Computed values

r²SCAN run on Hf4ZrCu in P4/mmm, no. 123 finished: near-Fermi-level density of states (DOS, window half-width ≈ 0.4 eV) = 0.981 states/eV per atom